rutile titanium dioxide (P4$_2$/mnm, no. 136), nearest-neighbor v$_\text{O}$–Al$_\text{Ti}$ pair, charge +2, spin 1/2, about C1 symmetry, nucleus: Ti with 6 O at 1.86 to 2.08 Å, 4.31 Å from the atom with the most spin | DFT-HSE06 | smallest-magnitude principal value of the ⁴⁷Ti hyperfine tensor: -1.02 MHz | intermediate-magnitude principal value of the ⁴⁷Ti hyperfine tensor: -1.07 MHz | largest-magnitude principal value of the ⁴⁷Ti hyperfine tensor: -1.72 MHz | core-polarization (CP) term of the ⁴⁷Ti contact hyperfine interaction: 0.05 MHz